compound & space group & case & theory & remark & lowest principal value of the force dipole tensor at defect charge q = 0 (positive when it dilates the crystal) [eV] & P2 (q = 0), elastic dipole tensor eigenvalue with P1 ≤ P2 ≤ P3 (positive for expansion) [eV] & elastic dipole tensor, max. principal value (q = 0, > 0 for expansion) [eV] \\
\hline
monoclinic HfO2 & P21/c & Ca on Hf's site, in its lowest form at each charge & DD-r²SCAN & a doubtful state; not checked against measurements & 0.6 & 9.8 & 17.9 \\